First-principles data

r2SCAN meta-GGA run on NH4GeBr3 (space group R3m, no. 160) finished: minimum direct band gap in r2SCAN (starting point of the model) = 1.39 eV
r2SCAN meta-GGA run on BTON (BaTaO2N) (space group Pmc2_1, no. 26) finished: minimum direct band gap in r2SCAN (starting point of the model) = 1.68 eV
r2SCAN meta-GGA run on LiSrSb (space group Pnma) finished: minimum direct band gap in r2SCAN (starting point of the model) = 0.90 eV
r2SCAN meta-GGA run on BiBr3 (space group C2/m) finished: minimum direct band gap in r2SCAN (starting point of the model) = 3.04 eV
r2SCAN meta-GGA run on TiNb2ON4 (space group Cmcm) finished: minimum direct band gap in r2SCAN (starting point of the model) = 1.70 eV
r2SCAN meta-GGA run on LiBaCd3P3 (space group R3m, no. 160) finished: minimum direct band gap in r2SCAN (starting point of the model) = 1.16 eV
r2SCAN meta-GGA run on Na2ZnSnSe4 (space group I-4) finished: minimum direct band gap in r2SCAN (starting point of the model) = 1.89 eV
r2SCAN meta-GGA run on ScNb2O2N3 (space group Cmcm, no. 63) finished: minimum direct band gap in r2SCAN (starting point of the model) = 1.50 eV
r2SCAN meta-GGA run on antimony(III) oxychloride (SbOCl) (space group P2_1/c, no. 14) finished: minimum direct band gap in r2SCAN (starting point of the model) = 3.02 eV
r2SCAN meta-GGA run on spinel-type HgAl2Se4 finished: minimum direct band gap in r2SCAN (starting point of the model) = 1.01 eV
r2SCAN meta-GGA run on BaSrCdSb2 (space group Cmc21) finished: minimum direct band gap in r2SCAN (starting point of the model) = 0.98 eV
r2SCAN meta-GGA run on SrSnS2 (space group R-3m) finished: minimum direct band gap in r2SCAN (starting point of the model) = 1.59 eV